Computed values

[a mean-field microkinetic model on rev-vdW-DF2 (worse than guessing on published processes)] thermal ALD of Rh on Rh(100) from Rh(MeCp)(chd), then O3, doses: 10 Pa for 2 s then 100 Pa for 10 s, with 5 s purges, chd: 1,3-cyclohexadiene (remark: this model missed its lab check; the model has no sink for the precursor's carbon, so any that stays limits growth; saturation is unsure, as dense layers rebuild the surface; no growth of Rh, with solid RhO2 favoured; that may be false, as this functional puts deposition too far uphill): net GPC (Rh, 100 °C) = 0.00 atoms/nm²